Calculations on the (11-20) surface of LuTlS2 (space group R-3m) (7.7 Å film) with GAM (remark: doubtful: it includes the strain energy of another functional's geometry) yield a surface energy of 0.52 J/m2.

Calculations on RbZnP(112̄0) surface (space group P6₃/mmc, #194) (4.1 Å film) with r2SCAN yield a surface energy of 0.41 J/m2.

Calculations on the (100) surface of Cd3Zn2Se2Te3 (space group Imm2) (6.5 Å film) with PBEsol+D3(BJ) (remark: doubtful: it includes the strain energy of another functional's geometry) yield a surface energy of 0.52 J/m2.

With PBEsol, we obtain for the (100) surface of La4Cu2O (space group I4/mmm) (9.8 Å film) a surface energy of 0.90 J/m2.

With mBEEF, we obtain for Li₄ZnN₂(112̄0) surface (space group R3̄m, #166) (7.2 Å film) (remark: doubtful: it includes the strain energy of another functional's geometry) a surface energy of 0.81 J/m2.

With PET-MAD-S 1.6 (machine-learned potential), we obtain for VHfTaC₃(100) surface (space group I4mm, #107) (6.3 Å film) a surface energy of 3.38 J/m2.

With HSE06, we obtain for InGaTe₃(001) surface (space group P2₁/c, #14) (22.1 Å film) a surface energy of 0.25 J/m2.

Calculations on MgRuGa₂(010) surface (space group P2₁/c, #14) (7.4 Å film) with BEEF-vdW (remark: doubtful: it includes the strain energy of another functional's geometry) yield a surface energy of 1.40 J/m2.

With PBEsol, we obtain for CsScMnBr₆(112̄0) surface (space group P312, #149) (10.2 Å film) a surface energy of 0.16 J/m2.

Calculations on La₆PS₅(010) surface (space group C2/m, #12) (6.2 Å film) with PET-MAD-S 1.6 (machine-learned potential) yield a surface energy of 1.10 J/m2.

Calculations on Al₂BAs₃(010) surface (space group Imm2, #44) (11.4 Å film) with WC (remark: doubtful: it includes the strain energy of another functional's geometry) yield a surface energy of 1.02 J/m2.

Calculations on HfWO₄(100) surface (space group Cmmm, #65) (6.8 Å film) with r2SCAN yield a surface energy of 0.82 J/m2.